Calculated properties

formula, symmetry, case, functional, remark, result
surface reaction HCOOH* → HCO* + OH* on the (0001) facet of Ru precovered with 0.6 p-cymene nm⁻², -, "1.59 nm² cell, cymene: p-cymene", r2SCAN+rVV10//rev-vdW-DF2, the same calculation in rev-vdW-DF2 missed its lab check on clean surfaces' barriers; any barrier to entering the layer is left out, energy of the transition state relative to the gas-phase reactant -0.72 eV
α-cristobalite SiO2(101) with 2.4 OSiMe3 and 2.4 OH per nm², -, "reaction O-H* + AlMe3 → O-AlMe2* + CH4 (first ligand exchange), 1.63 nm² cell", RPBE//r2SCAN+rVV10, r2SCAN+rVV10 missed its lab check on barriers, activation barrier (from the adsorbed state) 0.43 eV; transition-state energy (relative to the separated reactants) 1.40 eV; reverse barrier (from the adsorbed products) 1.59 eV
clean Ir(111) single-crystal surface, -, "ordered monolayer of the thiol C11H24OS (R-SH → RS* + ½ H2, R = 11-hydroxyundecyl), molecules packed at 5.24 per nm², 1 to a cell", rev-vdW-DF2, not checked against measurements, work function of the uncoated surface 5.79 eV
"one Se atom + pristine 1L-WSe2 (1H phase, no substrate)", -, -, HSE06-D3(BJ) on r2SCAN+rVV10 geometries, barely checked against measurements, "binding energy (at its deepest site, against the free atom, positive if bound) 1.41 eV"
Cu substituting for Sc at the coincidence interface of Al3Sc(111) with N-terminated wurtzite AlN(000-1), -, "one solute atom per 1.16 nm², matched at 4:13 surface cells, rotated by 13.9°, AlN strained by 3.2% and 3.2%", DFT-r2SCAN, "not checked against measurements; an idealized interface, with no sites tried inside the AlN; the conductor would break within itself first; the fracture surfaces are metastable; includes a transfer of charge that parted faces wouldn't have", free-surface segregation energy from a substitutional site in bulk Al3Sc (negative if bound) (solute on the AlN fracture surface) -1.22 eV
cubic MgO (magnesium oxide), #225, "vanadium atom occupying a Mg lattice site, total magnetization (μB): 2 for q = +1, 3 for q = 0", DFT-HSE06, such values missed their lab check, emission width at 0 K (electron capture at charge +1) 0.77 eV; emission width at 0 K (hole capture at charge 0) 0.75 eV
dissociation of adsorbed SiHCl3 into SiHCl2* and Cl* on the Co/Si-terminated (100) surface of CoSi at a Cl precoverage of 8.5 nm⁻², -, in-plane cell area 1.17 nm², rev-vdW-DF2, "this method missed its lab check on clean surfaces' barriers; the surface itself rearranges; the saddle has no imaginary mode on a rigid slab; the layer rearranges into a higher form than its reference, and a lower one may exist", activation barrier from the adsorbed reactant 2.62 eV
clean Ge(111) 2×2 surface with Ge adatoms, -, "reaction SiH3Cl(g) → SiH2Cl* + H* (dissociative adsorption; SiH2Cl goes to the Ge rest atom and H to the Ge adatom) at an adatom and the nearest rest atom (bare Ge and bare Ge), A = 1.66 nm² per surface cell", r2SCAN+rVV10, -, length of the new Si-Ge bond in the product 2.38 Å; length of the new H-Ge bond in the product 1.60 Å
silicon-I, -, "In_{Si}–Cr_{i}, charge 0, spin 5/2, about C3v symmetry, nucleus: Si with 3 Si at 2.33 to 2.37 Å, 1 In at 2.60 Å and 1 Cr at 2.81 Å, 2.81 Å from the atom with the most spin, mean of 3 alike", DFT-HSE06, the isotropic part lacks core polarization, isotropic ²⁹Si hyperfine coupling a -0.56 MHz; axial ²⁹Si hyperfine coupling b (A∥ = a + 2b) -1.36 MHz
bare NiAl(110), -, "ordered monolayer of the phosphonic acid C12H27O3P (R-PO(OH)2 → RPO3H* + ½ H2, R = dodecyl), 4.33 molecules per nm², 1 per cell", rev-vdW-DF2, this kind of calculation missed its lab check, "monolayer thickness (from the uncoated surface's top atom to the molecules', not counting H) 15.5 Å"
5-atom Re cluster on the Rh(111) surface, -, "lowest total energy among the structures sampled, no cluster-surface reaction", DFT-PBEsol, the same calculation in r2SCAN+rVV10 missed its lab check, binding energy per atom against isolated adatoms (positive if bound) 1.16 eV; energy to detach one atom as an isolated adatom 1.71 eV; energy per atom relative to the bulk metal 1.54 eV; binding energy per atom against free atoms (positive if bound) 7.25 eV; energy to split into adsorbed clusters of 3 and 2 atoms 2.27 eV
the gas-phase protolysis SnCl4 + CH3CH(CH3)OH → Sn(CH3CH(CH3)O)Cl3 + HCl, -, -, CCSD(T)//ωB97X-D3(BJ), "the same calculation in ωB97M-V missed its lab check on activation energies; the saddle lies below the separated products; its basis overbinds saddles with such heavy atoms, so the barrier is probably too low", "activation enthalpy at 298 K (from separated reactants, singlet path) 35.6 kJ/mol"
elementary step SiIN(CH3)2(ad) → N(CH3)2(ad) + SiI(ad) on HfSi(210) terminated by Si atoms (axis order b < c < a), -, -, harmonic transition-state theory on RPBE//rev-vdW-DF2, -, "log10 of the forward rate constant in s⁻¹ (200 °C) 5.7; log10 of the forward rate constant in s⁻¹ (300 °C) 7.1; log10 of the forward rate constant in s⁻¹ (400 °C) 8.1; log10 of the backward rate constant in s⁻¹ (300 °C, per site at unit coverages) 7.6"
"Y single atom + V_Te(top) + V_Te(bottom), same column, in free-standing 1H-MoTe2 monolayer", -, -, HSE06+rVV10 on r2SCAN+rVV10 geometries, "the same calculation in r2SCAN+rVV10 missed its lab check; at its deepest site the atom has taken the place of one Mo, which it pushed off", "binding energy (at its deepest site, against the free atom, positive if bound) 6.25 eV; energy relative to an adatom on the pristine sheet (at its deepest site) -4.24 eV"
a-MgSiO3, -, one Kr atom, transition-state theory on PBE0-D3(BJ) on r2SCAN+rVV10 geometries, "not checked against measurements; a learned potential made the glass; uncertain by an order of magnitude or more; a real film may be far more permeable; in some cells a lower path may be missing, or counted from a lower form of the glass, or one of the path's saddles is unconfirmed, so the barrier may be too low", "log10 of the permeability in mol/(m s Pa) (dilute gas, 25 °C, median over 5 cells) -84.4; log10 of the permeability in mol/(m s Pa) (dilute gas, 200 °C, median over 5 cells) -58.6; log10 of the permeability in mol/(m s Pa) (dilute gas, 400 °C, median over 5 cells) -45.5; log10 of the permeability in mol/(m s Pa) (dilute gas, 900 °C, median over 5 cells) -32.2"
inward hopping of P at the Pd (111) facet, -, "P coverage 1.7 atoms/nm², from the most stable surface site to the most stable subsurface site up to 2.15 Å deep", BEEF-vdW + harmonic transition-state theory on rescaled rev-vdW-DF2 geometries and vibrations, not checked against measurements, log10 of the rate constant in s⁻¹ (200 °C) 3.4; log10 of the rate constant in s⁻¹ (300 °C) 5.0; log10 of the rate constant in s⁻¹ (400 °C) 6.2